CoAuGe2 (cobalt gold germanide) (Pmn2_1, #31), -4.5% axial strain in the [100] direction
functional: GGA-PBE
a: 3.477 Å
unit-cell parameter b: 5.899 Å
lattice parameter c: 6.224 Å
density: 10.44 g cm⁻³
avg. NN distance rNN: 2.446 Å
minimum first-shell coordination distance d_min of Au: 2.498 Å